Calculated properties

MoCrO6 in #123 (at 5 GPa) was studied in DFT (PBEsol), where its average DOS within approximately ±0.2 eV of the Fermi level equals 0.444 states/eV per atom, its spin polarization near E_F equals -13.24 % and its maximum local spin moment equals 0.075 μB. Sn2Ag5Zr in #25 was studied in r2SCAN meta-GGA, where its volume per atom equals 19.6 Å3/atom. AlGa2InP4 in #6 (-1% uniaxial strain along [001]) was studied in MACE-MPA-0 (machine-learned potential), where its E_strain equals 0.718 meV atom⁻¹ and its axial stress under uniaxial loading (tensile positive) equals -1.031 GPa. γ-tin nitride was studied in SCAN, where its volume per atom equals 13.2 Å3/atom. Within HSE06 hybrid DFT, RbCsTeI6 in #216 (+1.5% uniaxial strain along [001]) is found to have a calculated minimum vertical band gap of 2.187 eV. Within DFT (PBE), Tl2MnCoBr6 in P-3m1 (remark: doubtful) is found to have a spin polarization near E_F of -61.67 %. Within DFT (PBE), CoSn in P63/mmc is found to have a net spin moment of 0.41 μB/atom. Within AM05, NbSiC2 in #186 is found to have a heat of formation of 0.16 eV per atom. epsilon-iron monosilicide in #198 (+0.8% uniaxial strain along [111]) was studied in DFT (PBEsol), where its E_strain equals 0.817 meV atom⁻¹ and its axial stress under uniaxial loading (tensile positive) equals 3.142 GPa. Ge2Al2Te5 in #164 (on the lattice of Ge2Ga2Te5) was studied in rev-vdW-DF2, where its avg. NN distance r_NN equals 2.862 Å and its avg. NN distance at the Al site (6 neighbors) equals 2.872 Å. In3PAs2 in #20 was studied in BLYP (remark: doubtful: it includes the strain energy of another functional's geometry), where its ΔE vs. I-4m2 order equals -1.450 meV atom⁻¹. WMo2VSe8 in Pm was studied in r2SCAN+rVV10, where its average DOS within approximately ±0.4 eV of the Fermi level equals 0.350 states/eV per atom. Within PET-OMat-S (machine-learned potential), Li2AuTi in #123 is found to have an isotropic shear modulus μ (Hill approximation) of 21.43 GPa, a Hill-averaged Young's modulus of 56.65 GPa, a second-order elastic constant C11 of 62.73 GPa, a second-order elastic constant C12 of 50.12 GPa, a second-order elastic constant C13 of 45.75 GPa and a second-order elastic constant C33 of 67.70 GPa. Within CHGNet 0.3.0 (machine-learned potential), WTiLiO5 in #38 is found to have a bulk modulus of 81 GPa. In the lab, GeS (orthorhombic, Pnma) shows a formation enthalpy of -69 kJ/mol. rock-salt germanium monosulfide in #225 was studied in r2SCAN+rVV10, where its heat of formation equals -0.23 eV per atom. As measured, CdSe (F-43m) has a band gap of 1.7 eV (zincblende, 300 K). Within B3PW91, zinc-blende cadmium selenide in #216 is found to have a calculated minimum vertical band gap of 1.665 eV.